First-principles data

AuPd2V [P4/mmm], uniaxial ε_[100] = +1.5%, ε⊥ = 0 / DFT-PBEsol / lowest optical phonon frequency at Γ (imaginary shown as negative): 74.88 1/cm
GaHfW [Imma] / DFT (r2SCAN) / computed energy gap: 0.0 eV
Ge2Mg3PtZn3 [P-62m] / PET-OMAD-S (machine-learned potential) / Hill-averaged shear modulus GH: 15.80 GPa / aggregate Young's modulus Y (VRH): 44.45 GPa / C11: 99.12 GPa / C12: 65.12 GPa / C13: 68.76 GPa / C33: 116.3 GPa
Ti5NbCN5 [P3m1] / DFT (r2SCAN) / lattice constant a: 3.016 Å / c lattice constant: 14.92 Å / mass density: 5.852 g/cc / avg. NN distance rNN: 2.123 Å
BaAuSi3 [I4mm] / DFT (r2SCAN) / phonon-limited in-plane resistivity ρab at 300 K: 13.79 uOhm cm / phonon-induced electrical resistivity in the c direction at 300 K: 73.33 uOhm cm / total EPC strength λ: 0.410 / electron MFP at 300 K: 10.44 nm
Be3Te4Zn [P-43m] / PET-OMAD-S (machine-learned potential) / lowest optical phonon frequency at Γ (imaginary shown as negative): 77.85 1/cm
TiRuNiAl [P4mm] / DFT-PBEsol / volume per atom: 13 A^3/atom
BaNaP [P-62m] / HSE06@PBE / computed energy gap: 1.6 eV